* α-cristobalite SiO2(101) with 4.9 single silanols per nm², band of the bend of OH bonded to Si (mixed with the Si-O stretch of OH bonded to Si; motion of the slab's own bonds; the 2nd highest in wavenumber of 3 such; one mode per cell) at the reacting site after the step Hf-O-H* + ZnEt2 → Hf-O-ZnEt* + C2H6 (earlier: HfCl4 binds at O-H and loses Cl as HCl, then H2O replaces the grafted group's Cl with OH, releasing HCl (three times)), 1.6 nm² cell: rev-vdW-DF2 (remark: not checked against measurements; the product may have lower forms) IR intensity per cell with the field normal to the surface 86 km/mol